Computed values

crystal  space group  case  theory  remark  thin-film resistivity at 295 K (5 nm thick) [μΩ cm]  thin-film resistivity at 295 K (10 nm thick) [μΩ cm]  thin-film resistivity at 295 K (20 nm thick) [μΩ cm]
intermetallic Ca2Pt2Cd  Immm, No. 71  (111) single crystal, in-plane transport perpendicular to [1-10], fully diffuse surface scattering (p = 0)  r2SCAN + a Boltzmann size-effect model  not checked against measurements; its bulk resistivity comes from a calculation that missed its lab check  31.5  22.8  17.9